First-principles data

crystal	system	method	remark	result
reaction Mo(CH2CHCH2)Cp(CO)2* + H* → Mo(CH2CHCH2)(CO)2* + CpH* on Mo(321) precovered with 10.8 H per nm²	1.67 nm² cell	harmonic transition-state theory on RPBE//rev-vdW-DF2	an adsorbate's ring lies on the surface, and has nearly left its metal; the barrier may be too high, as the path starts above the reactants' lowest state; a lower path, on which other bonds change too, may exist; the barrier may be too low, as DFT didn't follow the whole path; DFT didn't follow the whole path; may be too fast, as any rise to the separated fragments isn't counted	base-10 logarithm of the per-site forward rate constant in s⁻¹ at 200 °C and unit coverages -1.4; base-10 logarithm of the per-site forward rate constant in s⁻¹ at 300 °C and unit coverages 1.3; base-10 logarithm of the per-site forward rate constant in s⁻¹ at 400 °C and unit coverages 3.2
reaction RhCp(CO)2* → Rh(CO)2* + (Cp)* on Rh(211) precovered with 7.9 O per nm²	1.78 nm² cell	harmonic transition-state theory on r²SCAN+rVV10//rev-vdW-DF2	the same calculation in rev-vdW-DF2 missed its lab check on clean surfaces' barriers; the layer rearranges into a higher form than its reference, and a lower one may exist; an adsorbate's ring lies on the surface, and has nearly left its metal; the slab's lower magnetic state isn't used; may be too fast, as any rise to the separated fragments isn't counted	200 °C forward rate constant, log10(k/s⁻¹) 5.5; 300 °C forward rate constant, log10(k/s⁻¹) 6.9; 400 °C forward rate constant, log10(k/s⁻¹) 7.8
reaction Al(dmap)(CH3)2* → Al(dmap)(CH3)* + CH3* on Al/Cu-terminated θ-CuAl2(101)	dmap: 1-dimethylamino-2-propoxide	harmonic transition-state theory on RPBE//rev-vdW-DF2	the surface itself rearranges	200 °C forward rate constant, log10(k/s⁻¹) 4.7; 300 °C forward rate constant, log10(k/s⁻¹) 5.9; 400 °C forward rate constant, log10(k/s⁻¹) 6.7; 300 °C reverse rate constant per site at unit coverages, log10(k/s⁻¹) 3.1; common logarithm of the reaction probability per molecule striking the surface from the gas at 300 °C -11.1
elementary step Ir(CH2CHCH2)3* → Ir(CH2CHCH2)2(CH2CHCH)* + H* on NH-covered Ir(111) with 5.6 preadsorbed NH per nm²	1.61 nm² cell	harmonic transition-state theory on RPBE//rev-vdW-DF2	the layer has a lower arrangement that the search missed; the search may have missed a lower arrangement of the layer; may be too fast, as any rise to the separated fragments isn't counted; the reactant is unbound in this method, so this means little	200 °C forward rate constant, log10(k/s⁻¹) 0.8; 300 °C forward rate constant, log10(k/s⁻¹) 2.9; 400 °C forward rate constant, log10(k/s⁻¹) 4.4
CH2OH* → CHOH* + H* on Al/Ru-terminated RuAl(110)	-	harmonic transition-state theory on r²SCAN+rVV10//rev-vdW-DF2	the same calculation in rev-vdW-DF2 missed its lab check on barriers; the slab's lower magnetic state isn't used	200 °C forward rate constant, log10(k/s⁻¹) 13.0; 300 °C forward rate constant, log10(k/s⁻¹) 13.1; 400 °C forward rate constant, log10(k/s⁻¹) 13.1; 300 °C reverse rate constant per site at unit coverages, log10(k/s⁻¹) 6.0
reaction Ru(Me-amd)2(CO)2* → Ru(Me-amd)(CO)2* + Me-amd* on Ru(10-15) precovered with 11.8 H per nm²	1.69 nm² cell, Me-amd: N,N'-dimethylacetamidinate	harmonic transition-state theory on RPBE//rev-vdW-DF2	an adsorbed state may be short-lived; the barrier may be far too high, as the path may not begin at the reactant's lowest pose; the saddle has no imaginary mode on a rigid slab; may be too fast, as any rise to the separated fragments isn't counted	200 °C forward rate constant, log10(k/s⁻¹) 8.8; 300 °C forward rate constant, log10(k/s⁻¹) 9.6; 400 °C forward rate constant, log10(k/s⁻¹) 10.1